First-principles data

Compound	Space group	Case	Functional	Result
Ta₂Ti₃Ir	R3̄m, no. 166	-	PBEsol	electronic DOS in a window of about ±0.4 eV centered on the Fermi energy 0.825 states/eV per atom
SrCaAsBr	R3m, no. 160	-	PET-MAD-S 1.6+D3(BJ) (machine-learned potential)	elastic constant C44 20.79 GPa; isotropic Poisson ratio (VRH) 0.240; polycrystalline P-wave velocity 3.937 km s⁻¹; transverse acoustic velocity vT in polycrystalline form 2.304 km s⁻¹; θD^el 244.8 K
AgMgBi	C2/m, no. 12	-	MACE-MPA-0 (machine-learned potential)	volume per atom 25.3 Å³/atom
Mg₂Hf₄CN	P3̄m1, no. 164	constrained to the Mg₂Ti₄CN lattice	optB86b-vdW	electronic DOS in a window of about ±0.2 eV centered on the Fermi energy 0.713 states/eV per atom